Calculated properties

HISS run on Cr3W6Mo2 (C2/m) finished: calculated band gap = 0.00 eV
HISS run on Cr2CdC (Cm), parallel magnetic moments (remark: doubtful: the cell isn't fully relaxed) finished: calculated band gap = 0.00 eV
HSE06 run on Ba2Pd2SeS3 (Pm) finished: atomic volume = 26.6 Å^3/atom
LDA run on Au3Ag6In2 (C2/m) finished: calculated band gap = 0.00 eV